At the r²SCAN+rVV10 level, a surface Si atom (bonded to 3 Co and 2 Si, and to O of the adsorbate; level with the adsorbate-free surface's top heavy atom) beside reacted acetic acid (split into C2H3O (on Co and Si) and OH (on Si)) on CoSi2(111) (bare, Si-Co-Si termination) (adsorption density 0.91 nm⁻²) (remark: other products may be lower) shows a shortest Si–Co bond length of 2.26 angstrom, a largest bonded Si–Co distance of 2.32 angstrom, a minimum bond distance r_min(Si–Si) of 2.57 angstrom, a largest bonded Si–Si distance of 2.59 angstrom and a bond length between surface Si and adsorbate O of 1.66 angstrom.